DFT results

According to LAK on r2SCAN geometries, an In atom (bonded to 5 O; 2.80 Å from the defect) at an O vacancy (charge +2; the missing O was bonded to 3 In and 1 Ga; nearest metals In at 2.0 Å, In at 2.2 Å, Ga at 2.8 Å, In at 2.8 Å and In at 3.5 Å) in amorphous InGaZnO4 (cooled at 270 K/ps) (remark: such values missed their lab check, which had only other elements; a learned potential made the glass; the structure isn't a minimum in HSE06; includes a lasting rearrangement of the glass) has a ¹¹⁵In quadrupolar coupling constant C_Q of 320 MHz.